Simulation summary

Formula & Symmetry & Theory & Remark & Highest-frequency Γ mode without LO–TO splitting [1/cm] \\
\hline
Ge3Sn2SeTe4 & Imm2, no. 44 & PET-MAD-S 1.6 (machine-learned potential) & without LO-TO splitting & 168 \\
Ag2Se3 (silver selenide) & Fdd2, no. 43 & DFT (PBEsol) & without LO-TO splitting & 212 \\
AgHg2GaS4 (silver mercury gallium sulfide) & I-42m, no. 121 & DFT (r2SCAN) & without LO-TO splitting & 332 \\
Ba2PH & P4/nmm, no. 129 & DFT (PBEsol) & without LO-TO splitting & 953 \\
intermetallic MnAg3 & Pm-3m, no. 221 & DFT (PBEsol) & not the ground state; without LO-TO splitting & 185 \\
intermetallic V10Fe & C2/m, no. 12 & DFT (PBEsol) & without LO-TO splitting & 298 \\
C8H6Te2 & P2_1/c, no. 14 & rVV10 & without LO-TO splitting & 3134 \\
intermetallic TiWCu2Rh2 & Imm2, no. 44 & DFT (PBEsol) & without LO-TO splitting & 407 \\
intermetallic Sc2ZnAl & P4/mmm, no. 123 & HSE12 & without LO-TO splitting & 281 \\
RuRh2In3 & P4/mmm & MACE-MPA-0 (machine-learned potential) & without LO-TO splitting & 175 \\
Zr3MoC4 & R-3m & DFT (PBEsol) & without LO-TO splitting & 665 \\
In3Ga2As2Sb3 & R3m & SevenNet-l3i5 (machine-learned potential) & without LO-TO splitting & 194 \\
AuPF6 & Fm-3m, no. 225 & SevenNet-l3i5 (machine-learned potential) & without LO-TO splitting & 747 \\
intermetallic Zr6HgZn & Pm-3, no. 200 & PET-OMat-S (machine-learned potential) & without LO-TO splitting & 236 \\
CuPbH6 (copper lead hydride) & R-3m, no. 166 & PET-OMat-S (machine-learned potential) & without LO-TO splitting & 1555 \\
RbCuF6 (rubidium copper fluoride) & R-3, no. 148 & DFT (PBEsol) & without LO-TO splitting & 635 \\
Hf4GaSe8 (hafnium gallium selenide) & F-43m, no. 216 & SevenNet-0 (machine-learned potential) & without LO-TO splitting & 197 \\
intermetallic Pt3FeNi4 & Pmm2, no. 25 & MACE-MPA-0 (machine-learned potential) & without LO-TO splitting & 225 \\
intermetallic Sr2LiAuIn4 & Amm2, no. 38 & MACE-MPA-0 (machine-learned potential) & without LO-TO splitting & 295 \\
Hf4MoSi3 (hafnium molybdenum silicide) & I4/mcm, no. 140 & SevenNet-l3i5 (machine-learned potential) & without LO-TO splitting & 375 \\
TiMnInC (titanium manganese indium carbide) & P6_3mc, no. 186 & SevenNet-0 (machine-learned potential) & without LO-TO splitting & 509 \\
Hf2SnTe6 (hafnium tin telluride) & C2/m, no. 12 & rVV10 & without LO-TO splitting & 159 \\
Mn2AuSnS4 & I-42m & MACE-MPA-0 (machine-learned potential) & without LO-TO splitting & 262 \\
intermetallic PdCu2Sn4 & R-3m, no. 166 & PET-OMat-S (machine-learned potential) & without LO-TO splitting & 191 \\